Computed values

Calculations on IrNi<sub>5</sub> (#38) with TPSS yield a net spin moment of 0.6 μB per atom.